{"compound": "single Ru atom adsorbed on Cu(111) at a biaxial strain of −3%", "method": "r2SCAN+rVV10", "remark": "this method missed its lab check on metal adatoms", "E_ads (vs. isolated atom, negative = bound) [eV]": -3.452}
{"compound": "MnP-type PtSi", "system": "at the r2SCAN equilibrium geometry, lattice constants ordered b < a < c", "method": "r2SCAN + spin-orbit coupling + Boltzmann transport with a constant mean free path", "remark": "not checked against measurements; the lattice has imaginary phonons at 295 K in one or more functionals", "[ρ(B) − ρ(0)]/ρ(0) (orbital, B ⊥ J, mean of three axes, Bλ = 100 T nm) [%]": 1.6, "[ρ(B) − ρ(0)]/ρ(0) (orbital, B ⊥ J, mean of three axes, Bλ = 1000 T nm) [%]": 38, "orbital magnetoresistance with field parallel to current (average of three axes, B times mean free path = 100 T nm) [%]": 0.37, "orbital magnetoresistance with field parallel to current (average of three axes, B times mean free path = 1000 T nm) [%]": 8.7}
{"compound": "bare AlN(10-10) surface", "system": "reaction SiH4(g) → SiH3* + H* (dissociative adsorption; SiH3 goes to the N atom and H to the Al atom) at two bonded surface atoms (bare Al and bare N), in-plane supercell area 1.23 nm²", "method": "RPBE//r2SCAN+rVV10", "remark": "r2SCAN+rVV10 missed its lab check on barriers", "ΔE‡ (from the adsorbed state) [eV]": 0.10, "E_TS relative to separated reactants [eV]": 0.03, "reverse activation energy [eV]": 1.77}
{"compound": "TiN", "space_group": "Fm-3m", "system": "in biaxial tension in (110), equal strains in the plane, free along its normal", "method": "RPBE", "remark": "past the first instability in r2SCAN", "in-plane Cauchy stress (σ_1 + σ_2)/2 under 22% biaxial strain [GPa]": 53.2, "in-plane Cauchy stress (σ_1 + σ_2)/2 under 24% biaxial strain [GPa]": 53.2, "in-plane Cauchy stress (σ_1 + σ_2)/2 under 26% biaxial strain [GPa]": 52.5, "in-plane Cauchy stress (σ_1 + σ_2)/2 under 28% biaxial strain [GPa]": 51.7}
{"compound": "gas-phase reaction TeH(iBu) → Te + isobutane", "method": "r2SCAN-D4//PBE0-D3(BJ)", "remark": "not checked against measurements; the products need a change of spin", "one-step enthalpy of the transition state relative to the reactants at 298 K [kJ/mol]": 152.9}
{"compound": "the gas-phase ion-pair formation e⁻ + MgMeCl → MgMe⁺ + Cl⁻ + e⁻", "method": "ωB97M-V//ωB97X-D3(BJ)", "remark": "not checked against measurements", "0 K thermochemical threshold energy [eV]": 7.91}
{"compound": "Ta(NH)I4* → Ta(HI)NI3* on the N-terminated ε-TaN(10-11) surface", "method": "rev-vdW-DF2", "remark": "this method missed its lab check; probably too high; only an estimate, as no saddle converged; the top lies below the separated reactants or products", "activation energy from the adsorbed reactant [eV]": 1.59}
{"compound": "silicon (100) surface in the 2×1 reconstruction with one hydrogen atom at each end of every dimer", "system": "etch step H2O2(g) → H2O (near the surface, with no covalent bond to it) + O (on the site's own Si and its neighbour Si), with the surface's Si-Si parted (the first reaction of H2O2 near the Si-O back bond of (*O)(*Si)(*SiH)SiH; O inserted in one of its back bonds), A_cell = 1.18 nm²", "method": "r2SCAN+rVV10", "Δμ_⊥ per cell (initial surface → TS, outward positive) [e Å]": -0.08, "Hirshfeld atomic charge q(Si) of the reacting atom at the TS [e]": 0.26, "change in outward dipole moment per cell from the initial surface to the adsorbed products [e Å]": 0.07}
{"compound": "a-SiO2 slab with 4.1 surface OH per nm²", "system": "reaction O-H* + HfCpCl3 → O-Hf(C5H5)Cl2* + HCl (HfCpCl3 = trichloro(cyclopentadienyl)hafnium) at a full inhibitor layer of acetic acid (bound by AcOH + OH* → C2H3O2* + H2O; 3.4 per nm²), 1.45 nm² surface unit cell, gas-phase pressure of 10 Pa", "method": "transition-state theory on r2SCAN+rVV10", "remark": "not checked against measurements; an unconfirmed saddle; one patch of a glass that a learned potential made; the separated products may be too high; the slab has a lower form; with estimated vibrations", "base-10 logarithm of the per-site net rate in s⁻¹ at 150 °C, assuming no competing reactions": -9.5, "base-10 logarithm of the per-site net rate in s⁻¹ at 250 °C, assuming no competing reactions": -8.1, "base-10 logarithm of the per-site net rate in s⁻¹ at 350 °C, assuming no competing reactions": -7.2}
{"compound": "elementary step N2O* → N2* + O* on EtCp-covered Ru(0001) (1.9 EtCp nm⁻²)", "system": "slab cell with a surface area of 1.59 nm²", "method": "optB88-vdW//rev-vdW-DF2", "remark": "the same calculation in rev-vdW-DF2 missed its lab check on clean surfaces' barriers; the barrier may be too high, as the path starts above the reactants' lowest state; the saddle has no imaginary mode on a rigid slab; the saddle is mainly another motion than the bond's breaking", "activation energy from the adsorbed reactant [eV]": 0.50, "reverse E_a relative to isolated adsorbed products [eV]": 3.14, "transition-state energy relative to the gas-phase reactant [eV]": -1.07}
{"compound": "CoAl", "space_group": "Pm-3m", "system": "free-standing 0.45 nm diameter [100] nanowire, 4 atoms per repeat, as Al2Co2", "method": "DFT (PBEsol)", "average bond length change upon relaxation from the ideal cut [%]": -2.8, "max. NW cross-sectional width (nucleus to nucleus) [Å]": 2.7}
{"compound": "two-atom system of uncharged Si and Pd in free space", "system": "spin-polarized (unrestricted), lowest state found", "method": "scalar-relativistic r2SCAN", "difference between the numbers of majority- and minority-spin electrons at 1.8 Å": 0.00, "difference between the numbers of majority- and minority-spin electrons at 2 Å": 0.00}
{"compound": "AlMe2Cl adsorbed on hydroxylated monoclinic ZrO2(001), with 7.5 bridging OH per nm²", "system": "coverage 0.93 per nm², intact", "method": "r2SCAN+rVV10", "surface distortion energy [eV]": 0.63, "E_def(adsorbate) [eV]": 0.70, "interaction energy of the deformed adsorbate and surface [eV]": -3.54, "E_ads,nl (nonlocal dispersion part of the adsorption energy) [eV]": -0.42}
{"compound": "the reaction SiHCl2* → SiCl2* + H* on Co/Si-terminated CoSi(100)", "method": "RPBE//rev-vdW-DF2", "remark": "not checked against measurements", "reaction energy with each species adsorbed separately [eV]": 0.26}
{"compound": "gas-phase reaction HfF4(C2H4) → HfF4 + C2H4", "method": "a collision-limit estimate on ωB97M(2)//PBE0-D3(BJ)", "remark": "not checked against measurements", "log10 of an upper bound on the high-pressure rate constant in s⁻¹ at 200 °C": 12.6}
{"compound": "gaseous SnCl3(StBu)", "system": "name: (tert-butanethiolato)trichlorotin", "method": "binary-encounter-Bethe (BEB) theory on Hartree-Fock orbitals with an ωB97M-V threshold", "remark": "not checked against measurements", "peak electron-impact TICS [Å²]": 25.3, "electron energy at the ionization cross section maximum [eV]": 71}
{"compound": "WF6/MgO(100), clean surface", "system": "associative (non-dissociative) adsorption at 0.71 nm⁻²", "method": "r2SCAN+rVV10", "remark": "a bond of the surface opens", "length of the shortest adsorbate-to-surface F-Mg bond [Å]": 2.06, "length of the shortest adsorbate-to-surface W-O bond [Å]": 1.94, "largest change in W-F bond length on adsorption [Å]": 0.094}
{"compound": "pristine Cu2O(111)", "system": "ordered monolayer of the phosphonic acid C6H7O3P (R-PO(OH)2 → RPO3H* + H*, R = phenyl, H* on a surface anion), 1-molecule cell, 3.23 molecules/nm²", "method": "r2SCAN+rVV10 on rev-vdW-DF2 geometries", "remark": "not checked against measurements; a non-stoichiometric surface may be more stable; includes a rearrangement of the surface", "ΔE_rxn per molecule (vs uncoated surface + gas, negative if favourable) [eV]": -2.65}
{"compound": "rock salt Al0.67Sc0.33N with Lu on 4.17% of the cation sites", "system": "stress-free, one quasi-random Al30Sc16Lu2N48 cell", "method": "DFT (PBEsol)", "remark": "not checked against measurements", "lattice constant a [Å]": 4.245}
{"compound": "gas-phase dissociative electron attachment e⁻ + LaCl2(NHMe) → LaCl2 + NHMe⁻", "method": "ωB97M-V//ωB97X-D3(BJ)", "remark": "not checked against measurements", "0 K thermochemical threshold energy [eV]": 3.61}
{"compound": "Hf_i in amorphous Ta36Si14N50", "system": "relaxation started from the biggest holes in the network, averaged over sites", "method": "r2SCAN meta-GGA", "remark": "a learned potential made the glass", "q_Bader(Hf) at the lowest-barrier saddle point [e]": 2.04, "volume assigned to hafnium by Bader partitioning at the transition state of the lowest-activation-energy hop [Å³]": 12.9, "local moment on the Hf atom at the top of the lowest migration barrier [Bohr magnetons]": 0.0, "distance from Hf to its nearest atom at the easiest hop's saddle [Å]": 2.04}
{"compound": "wurtzite GaN with Ca on 6.25% of the cation sites and compensating vacancies on 2.08% of the N sites", "system": "σ = 0, Ga45Ca3N47 SQS (one configuration), homogeneous P reversal, wurtzite → h-BN-like → inverted wurtzite", "method": "HSE06 on r2SCAN+rVV10 geometries", "remark": "not checked against measurements", "polarisation switching barrier [meV per formula unit]": 408.7}
{"compound": "B2 YAg", "system": "geometry optimized at the r²SCAN level", "method": "r2SCAN meta-GGA", "areal ballistic conductance for transport normal to the (001) plane [×10¹⁵ S/m²]": 0.542, "areal ballistic conductance for transport normal to the (110) plane [×10¹⁵ S/m²]": 0.600, "areal ballistic conductance for transport normal to the (111) plane [×10¹⁵ S/m²]": 0.616}
{"compound": "the aqueous cleavage of the Si-N bond of Si(NH2)2F-N(SiH3)2 (a cluster model of silicon nitride) by water (helped by H3PO4)", "system": "3 further explicit waters, etchant at 1 mol/L, associative path", "method": "PBE0-D3(BJ)/SMD//B3LYP-D4", "remark": "this method missed its lab check", "Gibbs free energy of TS4 (Si–O bond formation) relative to the separated reactants at 25 °C [kJ/mol]": -26.5, "Gibbs free energy of the fourth intermediate (adduct) relative to the separated reactants at 25 °C [kJ/mol]": -43.9, "ΔG(INT5, adduct) at 25 °C relative to separated reactants [kJ/mol]": -50.7, "Gibbs energy of the sixth transition state relative to the separated reactants (H transfer, 25 °C) [kJ/mol]": -26.7, "Gibbs free energy of intermediate 6 (adduct) relative to the separated reactants at 25 °C [kJ/mol]": -44.6, "Gibbs energy of the seventh transition state relative to the separated reactants (Si-N breaks, 25 °C) [kJ/mol]": -26.9}
{"compound": "F-43m 3C-SiC with 0.926% Al occupancy of the Si site (4.5×10²⁰ cm⁻³)", "system": "without spin-orbit coupling, periodic arrangement of neutral dopant atoms, undoped bulk r2SCAN cell dimensions", "method": "TASK on r2SCAN geometries", "remark": "not checked against measurements", "hole–dopant scattering potential (rms matrix element × cell volume) for states 0.48 Å⁻¹ apart and 0.05 eV from the band edge [eV Å³]": 51}
{"compound": "NH2/NH-terminated amorphous Si3N4 (4.3 NH2/nm², 4.3 NH/nm²)", "system": "reaction [C2H3O2]* + HfCpCl3 → Cl* + [C2H3O2]Hf(C5H5)Cl2 (HfCpCl3 = trichloro(cyclopentadienyl)hafnium) at a full inhibitor layer of acetic acid (bound by AcOH + NH2* → C2H3O2* + NH3; 4.3 per nm²), 1.16 nm² surface unit cell, gas-phase pressure of 10 Pa", "method": "transition-state theory on optB88-vdW//r2SCAN+rVV10", "remark": "not checked against measurements; from a constrained structure, not a true saddle; its edge-sharing tetrahedra may be unusually reactive; one patch of a glass that a learned potential made; the slab has a lower form; the true top may be higher; with estimated vibrations", "Arrhenius activation energy of the reaction from the adsorbed state at 250 °C [eV]": 1.30, "log10 k_fwd (k_fwd in s⁻¹, adsorbed reactant) at 250 °C": 0.6, "log10 of the reactive uptake coefficient at 250 °C": -10.3}
{"compound": "(O2)_S defect in isolated 1L 1T-HfS2", "method": "r2SCAN+rVV10", "remark": "a shallow level, mostly set by the cell's size; depends on the cell's size; one charge is never the lowest in HSE06 (negative U); such values missed their lab check", "(-/2-) defect level above the top of the valence band [eV]": 0.62, "(-/2-) defect level below the bottom of the conduction band [eV]": 1.00, "vacuum-aligned ε(-1/-2) [eV]": -6.09}
{"compound": "NiAl (CsCl prototype), Σ5 (310)[001] symmetric tilt grain boundary, interstitial O", "system": "1 solute atom per 0.78 nm²", "method": "DFT (PBEsol)", "remark": "not checked against measurements", "Rice-Wang embrittlement energy per solute atom, signed negative for embrittlers and positive for cohesion enhancers, solute at its lowest-energy site on either fracture surface [eV]": -1.35}
{"compound": "oxygen-vacancy–fluorine complex near the interface of an amorphous Al2O3 film on amorphous InGaZnO4", "system": "at a depth of 5.1 Å in amorphous Al2O3 from interface 1", "method": "HSE06 hybrid DFT", "remark": "one site in one model; a nearby site is lower; a lower state of another sort isn't counted; a lower structure may be missing; not checked against measurements", "E_B, positive when bound, relative to interstitial F 4.2 Å deep in amorphous Al2O3, E_F = E_VBM of amorphous InGaZnO4 [eV]": 2.37, "E_bind (> 0 if bound) relative to interstitial F 4.2 Å into amorphous Al2O3, E_F at mid-gap (a-InGaZnO4) [eV]": 2.37, "F dissociation energy to interstitial F 4.2 Å into a-Al2O3, E_F at the CBM of a-InGaZnO4 [eV]": 2.37}
{"compound": "amorphous Ga-Zn mixed oxide with a molar Ga-to-Zn ratio of 1:2", "system": "Zn atom (bonded to 4 O; 3.67 Å from the defect) at an O vacancy holding one H (charge +1; as H on metal; the missing O was bonded to 2 Ga and 1 Zn; nearest metals Ga at 1.7 Å, Zn at 2.9 Å, Ga at 3.0 Å, Zn at 3.4 Å and Zn at 3.4 Å)", "method": "r2SCAN meta-GGA", "remark": "not checked against measurements; a learned potential made the glass; without the cell's charged background, about 0.2 eV higher per unit of positive charge; with the core hole its sign may differ", "ΔE_B(Zn 1s, initial state) with respect to the pristine-film Zn average [eV]": 0.02, "ΔE_B(Zn 1s, initial state) with respect to the same site in the defect-free cell [eV]": -0.19}
{"compound": "molecular H2 trapped interstitially in an amorphous In/Ga/Zn oxide, In:Ga:Zn = 1:1:2", "system": "averaged over sites bordering voids", "method": "HSE06 (relaxed in HSE06)", "remark": "a learned potential made the glass; not checked against measurements", "lowest activation energy E_a for single-step conversion of H2 to an M–H/OH pair at net charge 0 [eV]": 0.51, "minimum E_a for one intersite jump of H2 (q = 0) [eV]": 0.90}
{"compound": "the gas-phase dissociative electron attachment e⁻ + Co(SiH3)(CO) → Co(CO) + SiH3⁻", "method": "ωB97M-V//ωB97X-D3(BJ)", "remark": "not checked against measurements; spin-contaminated", "0 K thermochemical threshold energy [eV]": 1.36}